rhombohedral ordered Si0.5Ge0.25Sn0.25 (space group R3m, #160); DFT (PBEsol); volume 24.0 Å³ per atom
trigonal ordered InP0.5Sb0.5 (11-20) surface (space group P3m1, #156), 8.9 Å thick; r2SCAN meta-GGA; surface energy σ 0.39 J/m²
rhombohedral platinum telluride (PtTe) (space group R-3m, #166), 2D sheet, number of layers: 1; rev-vdW-DF2; density of states N(E) averaged over approximately E_F ± 0.2 eV 0.602 states/eV per atom
TaNbC2 (space group P4/mmm), Hf substituting for Nb, 1 in 8; DFT (PBEsol) (remark: doubtful); substitution energy -0.80 eV
trigonal PdPtSbBi (space group P3m1, #156), V_Sb×, simulation box of 36 atoms; DFT (PBE); mean outward relaxation of the nearest neighbours around the defect 0.174 angstrom; maximum host-atom displacement 0.277 angstrom
perovskite BaZrS3 (space group Pnma), (001) surface, 13.9 Å film; DFT (PBE); ionization energy 5.60 eV
α-Si3N4 (space group P31c), O substituting for N (site 1 of 4), 1 in 16; PBE+D3(BJ); cell spin magnetic moment 1 Bohr magnetons; maximum spin magnetic moment on a single atom 0.293 Bohr magnetons
orthorhombic intermetallic Mg3Cu3Ag2 (space group C222, #21); DFT-LDA; density of states N(E) averaged over approximately E_F ± 0.4 eV 0.295 states/eV per atom; ΔE_mix vs. C222 Mg3Cu5 and C222 Mg3Ag5 23.19 meV/atom